Crystal, Symmetry, System, Theory, Remark, Top optical phonon [cm-1]
V2PdAgS4, No. 164, -, PET-MAD-S 1.6 (machine-learned potential), without LO-TO splitting, 480
MgZnS2, No. 33, "+1% equibiaxial strain in (001), other strain components zero", DFT-r2SCAN, without LO-TO splitting, 352
Rb2ScO6Cl, No. 225, -, DFT-PBEsol, without LO-TO splitting, 611
MgAg2SnSSe3, No. 8, -, DFT-r2SCAN, without LO-TO splitting, 321
β1-Cu3Al, -, "+2% strain along [001], no Poisson relaxation", PET-OMAD-S (machine-learned potential), without LO-TO splitting, 279
HgPt3Al8, Pm-3m, -, MACE-MPA-0 (machine-learned potential), without LO-TO splitting, 316
HfTaIn4, No. 123, +1% biaxial strain parallel to (001), DFT-HSE06, without LO-TO splitting, 167
hexagonal close-packed argon, -, -, PET-OMat-S+D3(BJ) (machine-learned potential), without LO-TO splitting, 64
orthorhombic zinc monoarsenide, -, pressure: 8 GPa, DFT-PBEsol, without LO-TO splitting, 283
dimolybdenum nitride, No. 166, -, DFT-r2SCAN, without LO-TO splitting, 625
hafnium digermanide, No. 63, -, MACE-MPA-0 (machine-learned potential), without LO-TO splitting, 216
Ta4Pt3, No. 191, -, PET-OMat-S (machine-learned potential), without LO-TO splitting, 271